When B on Ga's site next to F on N's site in wurtzite GaN (P63mc) (charge +2) is calculated with DFT (r2SCAN) (remark: such values missed their lab check, which had only other elements), the initial-state Ga 2p binding-energy shift from the perfect crystal (mean over 3 atoms 2.8 Å from the defect's centre) is 1.36 eV, the initial-state Ga 2p binding-energy shift from the perfect crystal (one atom 2.9 Å from the defect's centre) is 1.06 eV, the initial-state Ga 2p binding-energy shift from the perfect crystal (mean over 2 atoms 3.7 Å from the defect's centre) is 0.73 eV and the initial-state Ga 2p binding-energy shift from the perfect crystal (mean over 2 atoms 3.9 Å from the defect's centre) is 0.80 eV.